Computed values

With DFT (PBEsol), we obtain for Mo2Fe3Co2Ni3 [Pm] (1 + 1 superlattice) a mean Fe–neighbor distance (14 nearest neighbors) of 2.674 Å and a mean Ni–neighbor distance (14 nearest neighbors) of 2.668 Å.